Computed values

When AuZn6Ga in P-1 is calculated with r2SCAN meta-GGA, the formation energy from the elements is -0.03 eV/atom.
We ran r2SCAN meta-GGA on Y(TeO3)F in P2_1/m and found that its me* (DOS) is 1.8 m_0, its effective conduction band density of states (300 K) is 6e+19 cm^-3, its gap to the next-higher conduction band is 1.45 eV, its hole effective mass is 2.2 m_0, its valence-band density-of-states effective mass is 6.3 m_0 and its hole effective density of states (Nv) at 300 K is 4e+20 cm^-3.
We ran r2SCAN meta-GGA on La2ScAlS6 in P2_1/c and found that its number of 5d electrons per lanthanum atom in filled states is 1.7, its number of 4f electrons per lanthanum atom in filled states is 0.2, its La 4f-band center vs. VBM (occupied states) is -1.49 eV, its number of 3d electrons per scandium atom in filled states is 1.6, its number of 3p electrons per aluminum atom in filled states is 1.7 and its number of 3p electrons per sulfur atom in filled states is 4.8.
We ran r2SCAN meta-GGA on Ca2La2Ru in P4/mmm and found that its reflectance dip wavelength is 400 nm and its minimum reflectance of the dip is 42 %.